Calculated properties

Compound  System  Theory  Remark  Total energy of the corresponding bulk phase relative to the bulk m-phase (P21/c) [meV per cation]
substrate-free Hf0.5Zr0.5O2 film 8 cation layers thick, cut parallel to the (100) plane of the tetragonal P42/nmc crystal  hkl relative to a 3.6 Å × 3.6 Å × 5.2 Å cell, alternating Hf and Zr cation planes, unpassivated  PBEsol on r2SCAN+rVV10 geometries  not checked against measurements  106.7
antipolar o-ZrO2 (100) film (Pbca, freestanding, 5 cation layers thick)  clean slab, indexed to a 10.1 × 5.3 × 5.1 Å bulk cell  LDA on r2SCAN+rVV10 geometries  not checked against measurements  26.4
substrate-free HfO2 film 8 cation layers thick, cut parallel to the (100) plane of the tetragonal P42/nmc crystal  1 adsorbed HF per face per 37 Å² surface unit cell, indices based on a 3.6 × 3.6 × 5.2 Å unit cell  PBEsol on r2SCAN+rVV10 geometries  not checked against measurements  134.8